First-principles data

HfO2:B (Pca2₁, 6.25% cation-site substitution, 1.56% of O sites vacant for charge balance), stress-free, one quasi-random Hf30B2O63 cell, single domain, axis 1 the long one and 3 along the polarization as counted from fluorite by DFT-HSE06 (remark: not checked against measurements) -> 33 component of the piezoelectric stress tensor e -1.18 C m⁻², 31 component of the piezoelectric stress tensor e -1.70 C m⁻², 32 component of the piezoelectric stress tensor e -1.33 C m⁻², 15 component of the piezoelectric stress tensor e -0.18 C m⁻², 24 component of the piezoelectric stress tensor e 0.39 C m⁻²
CH3OH(ads) on Ru(10-15) by RPBE//rev-vdW-DF2 (remark: the same calculation in rev-vdW-DF2 missed its lab check) -> E_ad (negative = bound) -0.41 eV, formation energy w.r.t. CH4(g) + H2O(g) + H2(g) 0.88 eV
clean Si(001)-2×1, band of the bend of CH bonded to three Si (2 modes per cell) at the reacting site after the step PH3(g) → PH2* + H* (at the two atoms of one dimer (bare Si and bare C)), 2.4 nm² cell by r2SCAN+rVV10 (remark: not checked against measurements; this method's intensities are noisy on Si and Ge, and weak ones by twofold or more; the product may have lower forms) -> absolute IR intensity A per cell (E-field perpendicular to the surface) 1.8 km/mol
NF3 on p(2×2)-O/Ir(111), 0.25 ML O in fcc hollows, coverage 0.98 per nm², reacted: split into NO (with O from the surface, unbound) and 3 × F (on Ir), 3 F-N bonds opened by rev-vdW-DF2 (remark: not checked against measurements; other products may be lower) -> adsorption energy with surface reaction, referenced to the gas-phase molecule (exothermic negative) -3.41 eV
HfO2:Er (Pca2₁, 6.25% cation-site substitution, 1.56% of O sites vacant for charge balance), (001) film at -2% biaxial strain, one quasi-random Hf30Er2O63 cell, single domain, axis 1 the long one and 3 along the polarization as counted from fluorite by r2SCAN+rVV10 (remark: not checked against measurements) -> d33,eff of a clamped film along the film normal -1.94 pm/V
two-atom system of uncharged Fe and Sr in free space, lowest electronic state found, the interaction energy over the bare nuclei's repulsion by scalar-relativistic r2SCAN (remark: not checked against measurements) -> screening function of the repulsive pair potential at 1.2 Å 0.00330, screening function of the repulsive pair potential at 1.3 Å 0.00220, screening function of the repulsive pair potential at 1.4 Å 0.00145, screening function of the repulsive pair potential at 1.5 Å 0.000939, screening function of the repulsive pair potential at 1.6 Å 0.000577, screening function of the repulsive pair potential at 1.8 Å 0.000210
wurtzite Al0.83Sc0.17N with Lu on 4.17% of the cation sites, stress-free, one quasi-random Al38Sc8Lu2N48 cell, lowest unconstrained path found for polarization reversal in 48 formula units by r2SCAN+rVV10 (remark: not checked against measurements) -> ΔE_sw (switching barrier) 74.4 meV per formula unit
1:1 reaction of aqueous [TiO(OH)4]²⁻ with dissolved C2H5NO2 yielding [TiO(C2H4NO2)(OH)3(H2O)]²⁻, ligand, in any protonation state: glycinate by PBE0-D3(BJ)/SMD//B3LYP-D4 with no outer waters (remark: not checked against measurements, and ωB97M-V/SMD's mean absolute error on binding constants is 8.1 log units) -> logarithmic equilibrium constant log K at 25 °C 2.5
gas-phase reaction MgCl(SMe) → MgCl + SMe by a collision-limit estimate on PBE0-D3(BJ) (remark: not checked against measurements) -> common logarithm of an upper bound on the high-pressure-limit rate constant in s⁻¹ at 200 °C -15.3, common logarithm of an upper bound on the high-pressure-limit rate constant in s⁻¹ at 300 °C -9.6, common logarithm of an upper bound on the high-pressure-limit rate constant in s⁻¹ at 400 °C -5.6
reaction Sc(acac)2* + H* → Sc(acac)* + Hacac* on Al/Sc-terminated Al3Sc(111), Hacac: acetylacetone (enol), acac: acetylacetonate by rev-vdW-DF2 (remark: this method puts whole depositions too far uphill) -> reaction energy relative to isolated adsorbed species, without coadsorbate interactions 1.80 eV
amorphous SiO2 with 4.1 OH per nm², band of the antisymmetric Si-O stretch of O bonded to two Si (mixed with the bend of OH bonded to Si; one mode per cell) at the reacting site before the step O-H* + O-SiMe2(NMe2)* → (O)2SiMe2* + HNMe2 (earlier: SiMe2(NMe2)2 binds at O-H and loses NMe2 as HNMe2), 1.5 nm² cell by rev-vdW-DF2 (remark: not checked against measurements; one small patch, and a learned potential made the glass) -> absolute IR intensity A per cell (E-field perpendicular to the surface) 240 km/mol
initially bare Pt(111), after adsorbing 1.2 I per nm², removal of one surface atom as Pt(g), 0.80 nm² cell by rev-vdW-DF2//r2SCAN+rVV10 (remark: not checked against measurements; an upper bound; r2SCAN+rVV10's magnetism here may be an artefact) -> lowest-energy removal cost among the sites examined, any ligands taken off the surface 6.80 eV
the gas-phase reaction Mo(CO)5(PH3) → Mo(CO)5 + PH3 by a collision-limit estimate on PBE0-D3(BJ) (remark: not checked against measurements) -> common logarithm of an upper bound on the high-pressure-limit rate constant in s⁻¹ at 200 °C 0.4, common logarithm of an upper bound on the high-pressure-limit rate constant in s⁻¹ at 300 °C 3.3, common logarithm of an upper bound on the high-pressure-limit rate constant in s⁻¹ at 400 °C 5.2
In-Ga-Zn oxide (amorphous, 3:1:2 metal atomic ratio), Zn atom (bonded to 4 O at 1.90 to 2.06 Å), defect-free, quenched sample 4 by r2SCAN with semicore states (remark: such values missed their lab check; a learned potential made the glass) -> ⁶⁷Zn quadrupolar coupling constant C_Q 34.8 MHz
free-standing (100) slab of tetragonal (P42/nmc) Hf0.5Zr0.5O2 with 3 cation layers, indexed on a 3.6 × 3.6 × 5.2 Å cell, Hf and Zr in alternate planes, bare by r2SCAN+rVV10 (remark: this method missed its lab check; the film left that phase as it relaxed, and what it became depends on the search) -> deviation of the cation interplanar spacing d_1,2 from its bulk value (planes indexed from the higher-vacuum-level surface) -8.0 %, deviation of the cation interplanar spacing d_2,3 from its bulk value (planes indexed from the higher-vacuum-level surface) -7.1 %
Mo2OsB2 (Pnnm), r2SCAN structure, axes c < a < b by r2SCAN with spin–orbit coupling -> product of bulk resistivity and electron mean free path for current along a, with constant mean free path 21.5 ×10⁻¹⁶ Ω m², b-axis ρ₀λ figure of merit in the constant-mean-free-path approximation 15.8 ×10⁻¹⁶ Ω m², (ρ₀λ)_c, constant mean free path 9.89 ×10⁻¹⁶ Ω m², ρ_0λ from the directionally averaged conductivity in the constant-mean-free-path approximation 14.2 ×10⁻¹⁶ Ω m²